First-principles data

When oxygen vacancy (V_O) in amorphous gallium zinc oxide with Ga:Zn = 1:5 is calculated with HSE06 (relaxed in HSE06) + transition-state theory with r²SCAN prefactors (remark: a learned potential made the glass; not checked against measurements), the sample-to-sample spread (σ) of the diffusion activation energy E_a, q = +2, over 100–400 °C is 0.14 eV.